{"compound": "β-Si3N4", "space_group": "P63/m", "system": "Si on N's site next to a vacancy of N, on the N site with 3 Si neighbours at a mean 1.74 Å and the N site with 3 Si neighbours at a mean 1.74 Å, net spin 0 μB at charge 0 and 1 μB at charge -1, in a metastable form at charge 0", "method": "r2SCAN meta-GGA", "remark": "one charge is never the lowest (negative U); such values missed their lab check", "reorganization energy in charge state 0, from the optimized geometry of charge state -1 [eV]": 0.66, "mean number of phonons emitted (Huang–Rhys factor) on relaxing in charge state 0 from the charge -1 geometry": 15, "effective phonon energy ħΩ in charge state 0, along the 0/-1 configuration coordinate [meV]": 33, "reorganization energy in charge state -1, from the optimized geometry of charge state 0 [eV]": 0.70, "mean number of phonons emitted (Huang–Rhys factor) on relaxing in charge state -1 from the charge 0 geometry": 17, "effective phonon energy ħΩ in charge state -1, along the 0/-1 configuration coordinate [meV]": 33}
{"compound": "monoclinic HfO2", "space_group": "P21/c", "system": "W on Hf's site, net spin 2 μB at charge -2 and 1 μB at charge -3, in a metastable form at charge -2", "method": "DD-r2SCAN", "remark": "one charge is never the lowest (negative U); the same atoms are lower as another defect; such values missed their lab check", "reorganization energy in charge state -2, from the optimized geometry of charge state -3 [eV]": 1.39}
{"compound": "diamond cubic Si", "system": "Ta_{Si}, net spin 1 μB at charge 0 and 2 μB at charge -1", "method": "DD-r2SCAN", "remark": "such values missed their lab check", "reorganization energy in charge state 0, from the optimized geometry of charge state -1 [eV]": 0.03, "mean number of phonons emitted (Huang–Rhys factor) on relaxing in charge state 0 from the charge -1 geometry": 1.2, "effective phonon energy ħΩ in charge state 0, along the 0/-1 configuration coordinate [meV]": 26, "reorganization energy in charge state -1, from the optimized geometry of charge state 0 [eV]": 0.03, "mean number of phonons emitted (Huang–Rhys factor) on relaxing in charge state -1 from the charge 0 geometry": 1.2, "effective phonon energy ħΩ in charge state -1, along the 0/-1 configuration coordinate [meV]": 26}